Simulation summary

the reaction AlH(N(CH3)2)* → Al(N(CH3)2)* + H* on Al-terminated Ni2Al3(10-11) by rev-vdW-DF2 (remark: an earlier saddle may be higher) => length of the breaking Al-H bond in the transition state 2.88 Å, magnitude of the TS imaginary frequency with the slab atoms held fixed 269 cm^-1, q_ads(TS), net Bader charge -1.17 e, zero-point vibrational energy correction to the forward reaction barrier -0.05 eV